How well do first-principles methods describe V5S8 (C2/m)?

Density. Calculations give 4.21 g/cm³ with DFT (PBEsol), 3.82 g/cm³ with r2SCAN+rVV10 and 3.76 g/cm³ with r2SCAN meta-GGA. Measurements give 3.9 g/cm³ (single crystal, F2/m setting, measured density).